Computed values

Q: What does r2SCAN + SOC give for CaSr2P4 [#43] (remark: The undoped crystal's own electrons and holes change the coefficient by 10 μV/K or more up to 10¹⁸ per cm³ at 900 K, and the second set's often at heavier doping and lower temperature too. Those values hang on the gap, and on giving electrons and holes the same relaxation time. r2SCAN usually makes a gap too narrow. HSE06 gives these bands a gap of 1.50 eV)?
A: The intrinsic conductivity per unit relaxation time (σ/τ) at T = 600 K is 0.00029 ×10¹⁸ per Ω m s and the intrinsic conductivity per unit relaxation time (σ/τ) at T = 900 K is 0.017 ×10¹⁸ per Ω m s.

Task: estimate the HSE06 + SOC result for CsAgCl3 [I4/mmm].
Answer: intrinsic conductivity per unit relaxation time (σ/τ) at T = 300 K 100 ×10¹⁸ per Ω m s, intrinsic conductivity per unit relaxation time (σ/τ) at T = 600 K 100 ×10¹⁸ per Ω m s and intrinsic conductivity per unit relaxation time (σ/τ) at T = 900 K 100 ×10¹⁸ per Ω m s

Task: estimate the r2SCAN + SOC result for Al4CoLa [#51] (remark: The undoped crystal's own electrons and holes change the coefficient by 10 μV/K or more up to 10²⁰ per cm³ at 300 K, up to 10²¹ at 600 K and up to 10²¹ at 900 K, and the second set's often at heavier doping and lower temperature too. Those values, of which some even have their sign reversed, hang on the overlap, and on giving electrons and holes the same relaxation time. HSE06 gives these bands no gap).
Answer: intrinsic conductivity per unit relaxation time (σ/τ) at T = 300 K 59 ×10¹⁸ per Ω m s, intrinsic conductivity per unit relaxation time (σ/τ) at T = 600 K 67 ×10¹⁸ per Ω m s and intrinsic conductivity per unit relaxation time (σ/τ) at T = 900 K 75 ×10¹⁸ per Ω m s

Task: estimate the HSE06 + SOC result for As2Se2S [#12].
Answer: intrinsic electrical conductivity in the most conductive direction divided by the relaxation time at 600 K 0.00012 ×10¹⁸ per Ω m s, intrinsic electrical conductivity in the most conductive direction divided by the relaxation time at 900 K 0.011 ×10¹⁸ per Ω m s, second-largest eigenvalue of the σ/τ tensor at zero doping and 600 K 6.1e-05 ×10¹⁸ per Ω m s, second-largest eigenvalue of the σ/τ tensor at zero doping and 900 K 0.0050 ×10¹⁸ per Ω m s, relaxation-time-normalized conductivity at 600 K (undoped, third-highest principal value) 1.4e-05 ×10¹⁸ per Ω m s and relaxation-time-normalized conductivity at 900 K (undoped, third-highest principal value) 0.0012 ×10¹⁸ per Ω m s